Computed values

formula	symmetry	case	method	remark	result
2H-molybdenum(IV) sulfide	P6_3/mmc	Ti on the Mo site paired with C on the S site, 2H polytype, at the measured lattice, charge -1, Cs symmetry, local vibrational mode: the highest of 3	HSE06	-	harmonic wavenumber 655 cm-1
bare (100)-oriented Si substrate with p(2×2)-ordered buckled dimers vs. an a-SiO2 substrate with 4.1 surface OH groups/nm²	-	initial uptake of B2H6 with no inhibitor, precursor at 10 Pa	transition-state theory on HSE06-D3(BJ)//r2SCAN+rVV10 (no better than guessing on published processes)	r2SCAN+rVV10 missed its lab check on sticking probabilities; first steps on ideal surfaces, not a film's selectivity; one patch of a glass that a learned potential made; the limits are for a further step that takes 1 s or no time; the slab has a lower form; this approach missed its lab check on selectivity; uptake on bare Si may be too low	lower limit of log10 of the uptake rate on bare Si over that on SiO2 (400 °C) 5.8; lower limit of log10 of the uptake rate on bare Si over that on SiO2 (500 °C) 3.4; lower limit of log10 of the uptake rate on bare Si over that on SiO2 (600 °C) 1.6; upper limit of log10 of the uptake rate on bare Si over that on SiO2 (400 °C) 7.2; upper limit of log10 of the uptake rate on bare Si over that on SiO2 (500 °C) 6.2; upper limit of log10 of the uptake rate on bare Si over that on SiO2 (600 °C) 5.5
gaseous MoCl2(CO)2	-	name: dicarbonyldichloromolybdenum	PBE0-D3(BJ)//ωB97X-D3(BJ)	not checked against measurements	vertical ionization energy 8.78 eV; adiabatic ionization energy 8.45 eV; vertical electron affinity 2.39 eV; adiabatic electron affinity 2.82 eV; anion vertical detachment energy 3.20 eV
SiF2N(CH3)2 adsorbed on the Co/Si-terminated CoSi2(110) surface	-	-	RPBE//rev-vdW-DF2	the same calculation in rev-vdW-DF2 missed its lab check	formation energy (against CH4(g), NH3(g), SiH4(g), HF(g) and H2(g)) -0.64 eV
a free-standing (112) film of 8 cation layers cut from tetragonal (P42/nmc) ZrO2	-	indexed on a 3.6 × 3.6 × 5.2 Å cell, with 1 × (O replaced by 2 F) on each face per 37 Å² cell	LDA on r2SCAN+rVV10 geometries	not checked against measurements	energy of the crystal that it was cut from relative to the bulk monoclinic (P21/c) phase 54.7 meV per cation
bare α-Al2O3(0001)	-	ordered monolayer of the thiol C11H22S (R-SH → RS* + H*, R = undec-10-enyl, H* on a surface anion), 2.56 molecules per nm², 1 per cell	rev-vdW-DF2	-	number of gauche bonds in the tails 0 per cell; mean number of bonds to the surface 1 per molecule; bond length from the molecule's S to the surface's Al 2.21 Å
bare W(110)	-	(cyclopentadienyl)tris(dimethylamido)hafnium adsorbed on a full inhibitor layer of butanal (bound by butanal → C4H7O* + ½ H2; 4.0 per nm²), 1.48 nm² cell	optB88-vdW//r2SCAN+rVV10	not checked against measurements	molecular adsorption energy (negative if bound) -0.85 eV
P21/c ZrO2 co-doped with 3.12% Sc on the cation sublattice and 1.56% F on the anion sublattice	-	stress-free, one quasi-random Zr31ScO63F cell	r2SCAN+rVV10	not checked against measurements	energy relative to the polar Pca21 phase -32.9 meV per formula unit
gaseous NbI4⁻	-	triplet, anion of: niobium tetraiodide	ωB97M-V//ωB97X-D3(BJ)	the singlet is spin-contaminated, so the true gap is probably about twice this	electronic energy of the singlet relative to the triplet 0.32 eV
gaseous NbFCl4	-	name: tetrachlorofluoroniobium	ωB97M-V without VV10//ωB97X-D3(BJ)	not checked against measurements	mean static electronic polarizability 15.3 Å³
amorphous oxide of In and Zn in the atomic ratio 1:3	-	O atom (neighbours Zn at 2.02 Å (which has 4 O), Zn at 2.03 Å (4 O), Zn at 2.10 Å (4 O), Zn at 2.14 Å (4 O), Zn at 2.29 Å (5 O); H at 2.13 Å; 2.13 Å from the defect) at interstitial H (charge 0; as H on metal; nearest metals Zn at 1.7 Å, Zn at 2.0 Å, Zn at 2.0 Å, Zn at 2.7 Å and Zn at 3.1 Å)	LAK on r2SCAN geometries	a learned potential made the glass; the structure isn't a minimum in HSE06; this form is never the stable one in HSE06	net s spin on the atom (in its PAW sphere) 0.006 electrons; net p spin on the atom (in its PAW sphere) 0.161 electrons
atomic Cl adsorbed on Mo/Si-terminated tetragonal MoSi2(110)	-	-	rev-vdW-DF2	this method missed its lab check on binding energies	harmonic free energy of adsorption at 10 Pa (200 °C) -2.76 eV; harmonic free energy of adsorption at 10 Pa (300 °C) -2.56 eV; harmonic free energy of adsorption at 10 Pa (400 °C) -2.36 eV
CH3 adsorbed on the Al/Co-terminated CoAl(110) surface	-	-	rev-vdW-DF2	-	zero-point energy change on adsorption 0.1 eV; net Bader charge on the adsorbate -0.58 e; work function change on adsorption (one adsorbate per 0.91 nm²) -0.35 eV; highest harmonic wavenumber of the adsorbate 2872 cm-1
SiO2 on the polar faces of GaN	-	Ga atom (bonded to 3 N at 1.97 to 2.12 Å and 1 Ga at 2.63 Å; 1.8 Å from the defect's centre; 6.2 Å into the GaN from the interface at the Ga face (0001) of GaN) at an N vacancy (charge -1; 5.9 Å into the GaN from the interface at the N face (000-1) of GaN) in a stack	PBEsol ΔSCF on HSE06 geometries	atoms' shifts narrowly missed their lab check; one small model of the interface	core-level Ga 2p binding-energy shift (relative to the same atom without the defect) -0.71 eV; initial-state part of the Ga 2p shift (relative to the same atom without the defect) -0.23 eV; final-state (screening) part of the Ga 2p shift (relative to the same atom without the defect) -0.48 eV
conversion of surface-bound Al(CH3)2 and RhCl3 into surface-bound Al(CH3)2Cl and RhCl2 on Rh(111)	-	-	harmonic transition-state theory on optB88-vdW//rev-vdW-DF2	the same calculation in rev-vdW-DF2 missed its lab check on barriers; close to its periodic image, so may depend on the cell's size; only an estimate, as no saddle converged	log10 of the forward rate constant in s⁻¹ (200 °C, per site at unit coverages) 11.5; log10 of the forward rate constant in s⁻¹ (300 °C, per site at unit coverages) 11.5; log10 of the forward rate constant in s⁻¹ (400 °C, per site at unit coverages) 11.5; log10 of the backward rate constant in s⁻¹ (300 °C, per site at unit coverages) 12.5
Si4O5N2 in non-crystalline form	-	one NH3 molecule	r2SCAN on r2SCAN+rVV10 geometries	not checked against measurements; a learned potential made the glass; in some cells a lower path may be missing, or one of the path's saddles is unconfirmed, so the barrier may be too low	barrier to permeation (highest point of the easiest path through the glass, relative to the free gas, median over 5 cells) 1.19 eV; barrier to diffusion (highest point of the easiest path through the glass, relative to the lowest site, median over 5 cells) 2.10 eV